First-principles data

Compound; System; Theory; Remark; Result
SiH2Cl on Si-terminated NbSi2(10-12) with 9.1 Cl atoms per nm² preadsorbed; supercell area of 1.53 nm²; rev-vdW-DF2; "the surface itself rearranges; the layer rearranges into a higher form than its reference, and a lower one may exist; an adsorbed state may be short-lived; the layer has a lower arrangement that the search missed; the search may have missed a lower arrangement of the layer; may include a further rebuilding of the surface"; "nearest-neighbor distance from adsorbate Si to surface Si 2.41 Å; r(Si–H) within the adsorbate 1.49 Å; r(Si–Cl) within the adsorbate 2.10 Å"
SiH3SiHSiH3 on Ni/Si-terminated NiSi(111) in the presence of preadsorbed chlorine (6.9 × 10¹⁴ atoms/cm²); supercell area of 1.16 nm²; rev-vdW-DF2; -; "nearest-neighbor distance from adsorbate Si to surface Si 2.38 Å; nearest surface Ni distance from adsorbate Si 2.47 Å; nearest surface Ni distance from adsorbate H 1.64 Å; largest Si-H bond length inside the adsorbate 1.61 Å; r(Si–Si) within the adsorbate 2.37 Å"
SiH2F adsorbed on a Si-terminated ZrSi2(021) slab (axes c < a < b); -; rev-vdW-DF2; -; "nearest-neighbor distance from adsorbate Si to surface Si 2.31 Å; nearest surface Zr distance from adsorbate Si 2.98 Å; nearest surface Zr distance from adsorbate H 2.14 Å; r(F–Si) within the adsorbate 1.61 Å; largest Si-H bond length inside the adsorbate 1.56 Å"